First-principles data

* h-BN-like ZnO with 8.33% Cd substitution on the cation sublattice, layers constrained to be planar, film constrained in plane to the (0001) net of the wurtzite phase, equibiaxial strain 0%, alloy modeled by one Zn₄₄Cd₄O₄₈ SQS: HSE06 on r²SCAN+rVV10 geometries (remark: not checked against measurements) highest filled level relative to the wurtzite film's (aligned at the anions) 0.12 eV, lowest empty level relative to the wurtzite film's (aligned at the anions) 0.43 eV
* layered hexagonal (held flat) ZnO with Cd on 25% of the cation sites, clamped to the wurtzite phase's (0001) plane at +3% biaxial strain, one quasi-random Zn36Cd12O48 cell: HSE06 on r²SCAN+rVV10 geometries (remark: not checked against measurements) highest filled level relative to the wurtzite film's (aligned at the anions) 0.07 eV, lowest empty level relative to the wurtzite film's (aligned at the anions) 0.28 eV
* layered hexagonal (held flat) AlN with Ca on 16.7% of the cation sites and Si on 16.7% of the cation sites, clamped to the wurtzite phase's (0001) plane at +1% biaxial strain, one quasi-random Al32Ca8Si8N48 cell: HSE06 on r²SCAN+rVV10 geometries (remark: not checked against measurements) highest filled level relative to the wurtzite film's (aligned at the anions) 0.30 eV, lowest empty level relative to the wurtzite film's (aligned at the anions) 0.41 eV
* AlN, layered hexagonal, buckling suppressed by constraint, cation-site dopants Mg (8.33%) and Si (8.33%), film constrained in plane to the (0001) net of the wurtzite phase, equibiaxial strain +2%, alloy modeled by one Al₄₀Mg₄Si₄N₄₈ SQS: HSE06 on r²SCAN+rVV10 geometries (remark: not checked against measurements) highest filled level relative to the wurtzite film's (aligned at the anions) 0.95 eV, lowest empty level relative to the wurtzite film's (aligned at the anions) 0.83 eV
* AlN, layered hexagonal, buckling suppressed by constraint, cation-site dopants Zn (16.7%) and Ti (16.7%), film constrained in plane to the (0001) net of the wurtzite phase, equibiaxial strain +3%, alloy modeled by one Al₃₂Zn₈Ti₈N₄₈ SQS: HSE06 on r²SCAN+rVV10 geometries (remark: not checked against measurements) highest filled level relative to the wurtzite film's (aligned at the anions) 0.80 eV, lowest empty level relative to the wurtzite film's (aligned at the anions) -0.46 eV